Computed values

[r2SCAN+D4] As₂Se₃ (diarsenic triselenide) in P2₁/c, monoclinic: theoretical bandgap = 1.77 eV; vs expt.: As2Se3 (amorphous): optical gap = 1.76 eV (300 K, liquid quenched)